First-principles data

| compound | case | theory | remark | average formation energy per adsorbed species at 6.8 per square nanometre, relative to CH4 and H2 in the gas phase [eV] | average formation energy per adsorbed species at 7.8 per square nanometre, relative to CH4 and H2 in the gas phase [eV] | average formation energy per adsorbed species at 8.8 per square nanometre, relative to CH4 and H2 in the gas phase [eV] |
|---|---|---|---|---|---|---|
| C2H5-covered Al/Ir-terminated IrAl(110) | supercell area of 1.02 nm² | rev-vdW-DF2 | not checked against measurements | 1.25 | 1.42 | 1.73 |